DFT results

At the r2SCAN level, Mg2RhGe in No. 194 shows a bulk modulus K of 96 GPa.